Calculations on ordered Bi2S1.5Se1.5 [Pm] with r2SCAN+rVV10 (remark: doubtful: it includes the strain energy of another functional's geometry) yield a formation energy of -0.45 eV per atom.
With DFT-PBE, we obtain for TaNb2CN2 [Imm2] a bulk modulus of 291 GPa.
Calculations on Sb on the Cd site (site 2 of 4) in ordered CdSe0.75Te0.25 [P3m1] (1 in 16) with PET-OMat-S (machine-learned potential) yield a substitutional energy of 1.69 eV.
With DFT-r2SCAN, we obtain for the (110) face of intermetallic YHg [Pm-3m] (15.6 Å film) a work function φ of 3.59 eV.
Calculations on the (100) surface of TiMoSi2 [Imm2] (4.6 Å film) with DFT (LDA) (remark: doubtful: it includes the strain energy of another functional's geometry) yield a surface formation energy of 2.41 J m-2.
With DFT-PBEsol, we obtain for MoRuSi [F-43m] a formation energy of -0.24 eV per atom.
Experiment gives bulk ZrOs (Pm-3m) a band gap of 0 eV (a metal, no gap). With DFT-r2SCAN, we obtain for the (110) face of CsCl-type ZrOs (7.0 Å film) a theoretical band gap E_g of 0.00 eV.
Calculations on the (100) face of CeMn2Ge2 (cerium manganese germanide) [I4/mmm] (3.9 Å film) with DFT-PBEsol (remark: doubtful) yield a net spin moment of 0.86 μB/atom.